First-principles data

1. Y2ScInO6 (R-3): DFT (PBEsol) mean atomic volume 13.4 Å³/atom
2. B4PAsSb2 (No. 38), at 1 GPa: DFT (PBEsol) mean atomic volume 15.0 Å³/atom
3. hafnium titanium chromium nitride HfTi2Cr2N5 (No. 166): MACE-MPA-0 (machine-learned potential) (remark: not the ground state) mean atomic volume 9.5 Å³/atom
4. Ga2P2SnO8 (No. 147): r2SCAN+rVV10 mean atomic volume 14.5 Å³/atom
5. BeZn4Se2Te3 (R3m): SevenNet-0 (machine-learned potential) mean atomic volume 25.7 Å³/atom
6. magnesium platinum boride Mg2Pt4B (No. 65), -1% biaxial strain in the (001) plane: DFT (r2SCAN) mean atomic volume 14.7 Å³/atom
7. Cu3CS4 (No. 121), -0.5% uniaxial strain along [001]: r2SCAN+D3(BJ)-ATM mean atomic volume 15.1 Å³/atom
8. Al4B3N6P (No. 160): PET-OMat-S (machine-learned potential) mean atomic volume 9.5 Å³/atom